We ran r2SCAN+rVV10 on one rhodium atom on an unsupported 1T-ZrS2 monolayer with two sulfur vacancies, one on each side, at the closest possible distance (at the saddle point for penetration through the sheet) (remark: the spin state depends on the k-mesh) and found that its Hirshfeld moment of Rh is 0.22 μB and its net spin moment is 3 μB.